Simulation summary

PbTiBa2O6 (P4/mmm)
functional: optPBE-vdW
D(E) averaged from about 0.2 eV below to about 0.2 eV above E_F: 0.236 states/eV per atom